Ir (Fm-3m), cleavage through a sheet of Pb on Ir sites in the (111) plane, 3.91 Pb per nm² or 1 per 4 primitive cells of the plane, neutral cell, cut between atomic planes 2.22 Å apart / r²SCAN+rVV10 on r²SCAN geometries (remark: not checked against measurements) / change in the rigid work of separation per Pb atom (from the pure crystal's) -1.85 eV / peak traction (in rigid separation, estimated at r2SCAN's peak opening) 34.9 GPa / relative change in the peak traction (from the pure crystal's, estimated at r2SCAN's peak opening) -22.6 %